Simulation summary

[HSE06-D3(BJ)//r2SCAN+rVV10] amorphous HfO2 surface bearing 6.7 OH groups per nm², reaction [C2H3O2]* + Hf(OtBu)4 → OtBu* + [C2H3O2]Hf(OtBu)3* (Hf(OtBu)4 = tetrakis(tert-butoxo)hafnium) at a full inhibitor layer of acetic acid (bound by AcOH + OH* → C2H3O2* + H2O; 6.7 per nm²), less one molecule per cell,, 1.19 nm² cell (remark: not checked against measurements; from a constrained structure, not a true saddle; one patch of a glass that a learned potential made; other bonds change too): saddle-point energy relative to the isolated reactants = 0.87 eV
[hybrid DFT (HSE06)] Si, interstitial Mn (Mn_i), net spin 4 μB at charge +1 and 3 μB at charge 0: total mass-weighted distortion ΔQ (+1/0) = 1.04 amu^½ Å, largest single-atom relaxation between charge states +1 and 0 = 0.07 Å